Q: What does HSE06 hybrid DFT give for In8As7P (F-43m, #216)?
A: The calculated bandgap energy is 0.46 eV.

Q: What does HSE06 hybrid DFT give for OsAsP (P2/m, #10)?
A: The calculated bandgap energy is 1.14 eV.

Q: What does HSE06 hybrid DFT give for Ba2SeO5 (Fmm2, #42)?
A: The calculated bandgap energy is 4.37 eV.

Q: What does r²SCAN+U give for NaCa3Fe3AlSi8O24 (P1, #1)?
A: The calculated bandgap energy is 3.22 eV.